With PBEsol, we obtain for the Sc3Zn4Al2 (010) surface (C2/m) (t_film = 6.5 Å) a work function Φ of 4.1 eV.
With r2SCAN, we obtain for the CuAl2Se4 (101) surface (I-42m) (t_film = 19.1 Å) a work function Φ of 6.0 eV.
Calculations on Ni3W (Pm-3m) with WC yield a magnetic moment per atom of 0.4 μB/atom.
With PBEsol, we obtain for neutral interstitial O in Ga2MnWO8 (Cmmm) (vs. pure elements, 24 atoms/cell) a defect formation energy of 1.9 eV.
With r2SCAN+rVV10, we obtain for the Cu2ZrSSeTe (001) surface (C2/m) (t_film = 21.1 Å) an E_vac − E_CBM of 3.9 eV.
Calculations on mercury telluride (P3221) with r2SCAN0 yield a computed widest DOS gap near the Fermi level E_F of 1.989 eV and a computed energy separation between the highest filled and lowest empty states of 1.989 eV. Experiment gives HgTe (F-43m) a band gap of 0.0 eV (300 K).
Calculations on MgZn3S2Te2 (Pm) with TASK (remark: doubtful) yield a hole eff. mass (directional harmonic avg.) of 0.456 m_e.
Calculations on La substituting for V in 1T-VSe2 (P-3m1) (1 in 9) with rVV10 yield a mean density of states in a window of roughly ±0.4 eV centred on E_F of 0.685 states/eV per atom, a spin polarisation near the Fermi level of 51.96 %, a total spin moment per cell of 7.468 μ_B and a maximum atom-resolved spin moment of 1.300 μ_B.
With PBEsol, we obtain for Zr incorporated on the La sublattice in LaAg2Al3 (P6/mmm) (1 of 9 replaced) a mean density of states in a window of roughly ±0.4 eV centred on E_F of 0.316 states/eV per atom.
Calculations on S incorporated on the O sublattice in CaLa2O4 (Fd-3m) (1 of 32 replaced) with SCAN+rVV10 (remark: doubtful: it includes the strain energy of another functional's geometry) yield a substitution energy of 2.3 eV.
Calculations on the neutral Bi vacancy in Sc2Zr2BiAs (I4mm) (30-site supercell) with HISS yield a mean density of states in a window of roughly ±0.4 eV centred on E_F of 0.729 states/eV per atom.
With rMS-RPBEl, we obtain for CaNi3Si2 (P6/mmm) a mean density of states in a window of roughly ±0.4 eV centred on E_F of 0.538 states/eV per atom.